LaPdAl3 in I4mm; PBE; elastic constant C33 133.8 GPa; elastic constant C44 46.51 GPa; Poisson's ratio (Hill average) 0.289; longitudinal speed of sound in a polycrystal 5.178 km/s; transverse speed of sound in a polycrystal 2.820 km/s; elastic Debye temperature 341.3 K
MgZn3O4 in R-3m; PBE; elastic constant C33 287.6 GPa; elastic constant C44 56.17 GPa